MnNi2 (I4/mmm, no. 139), (110) slab, 3.7 Å film by MEAM (force field) -> surface energy 1.83 J/m^2
CsLiBr2 (P4/nmm, no. 129), (100) slab, 15.7 Å film by PBE+D3 (remark: doubtful: it includes the strain energy of another functional's geometry) -> surface energy 0.29 J/m^2